DFT results

Q: What does WC give for MgCdCu₃Ga (P6₃mc)?
A: The volume per atom is 14.4 Å³ per atom.

Task: estimate the DFT-PBEsol result for Ga2Al4P3Sb3 (Pmm2).
Answer: effective mass of electrons 0.13 mₑ

Task: estimate the DFT-HSE06 result for ZnMgSe₂ (Cm) (Cm order).
Answer: volume per atom 24.7 Å³ per atom

Task: estimate the DFT-r2SCAN result for Co₂SbO₆ (P3̄1m).
Answer: D_calc 6.575 g/cc, mean NN distance 1.880 Å, lattice constant a 4.775 Å, lattice constant c 4.293 Å and mean distance between the antimony site and the 6 closest atoms 2.013 Å

Q: What does AM05 give for CaMn2O5 (Pmmn)?
A: The maximum local spin moment is 2.421 μB.

Q: What does DD-RSH-CAM give for Zn4SnSiO8 (P3m1)?
A: The calculated band gap is 4.54 eV.

Task: estimate the PET-OMat-S (machine-learned potential) result for CrCoNi₆ (I4/mmm).
Answer: Debye temperature from elastic constants 486.9 K

Task: estimate the DFT-r2SCAN result for Hg₃Mg₃SSe₅ (P3m1) (remark: without LO-TO splitting).
Answer: highest Γ-point phonon frequency 313 cm⁻¹